crystal; space group; system; method; surface energy σ [J/m^2]
C4N4S3; P21/m; (021) surface; r²SCAN+rVV10; 0.18